chalcopyrite CuInSe2 [I-42d], Cu vacancy by DFT-HSE06 -> transition level above valence band (0/-1) 0.03 eV, transition level below conduction band (0/-1) 0.83 eV
Bi₂O₆Te [P2₁/c], Sb_Te center by DFT-HSE06 -> transition level above valence band (+1/-1) 0.94 eV, transition level below conduction band (+1/-1) 3.98 eV